First-principles data

Within harmonic transition-state theory on r²SCAN+rVV10//rev-vdW-DF2, the reaction (CH3)3CNH2* → CH3C(CH2)(CH3)NH2* + H* on Mo(110) precovered with 5.3 Br per nm² (1.12 nm² cell) (remark: the same calculation in rev-vdW-DF2 missed its lab check on clean surfaces' barriers; the layer rearranges into a higher form than its reference, and a lower one may exist; any barrier to entering the layer is left out; may be too fast, as any rise to the separated fragments isn't counted) is found to have a log10 of the reaction probability per collision from the gas (300 °C, if the layer doesn't block it) of -2.1.